{"formula": "CHCOH(ads) on Co(0001)", "xc": "rev-vdW-DF2", "minimum adsorbate–surface C–Co distance [Å]": 1.99, "d_C–H of the adsorbed species [Å]": 1.10, "C–C bond distance in the adsorbate [Å]": 1.41, "d_C–O of the adsorbed species [Å]": 1.37, "d_O–H of the adsorbed species [Å]": 0.98}